Task: estimate the r2SCAN result for orthorhombic Ti₃Pd₂Pt₃ in Immm, no. 71.
Answer: nearest neighbours (Ti–Pd) 2.61 Å and nearest neighbours (Ti–Pt) 2.63 Å

Q: What does r2SCAN give for rhombohedral Cu₈In₃Sn in R3m, no. 160?
A: The nearest neighbours (Cu–Cu) is 2.50 Å, the nearest neighbours (Cu–In) is 2.89 Å and the nearest neighbours (Cu–Sn) is 2.93 Å.

Task: estimate the r2SCAN result for WOs3 in P63/mmc.
Answer: nearest neighbours (Os–Os) 2.71 Å and nearest neighbours (W–Os) 2.71 Å

Q: What does r²SCAN+rVV10 give for monoclinic LaAgI₄ in C2/m, no. 12?
A: The nearest neighbours (Ag–I) is 3.05 Å and the nearest neighbours (La–I) is 3.13 Å.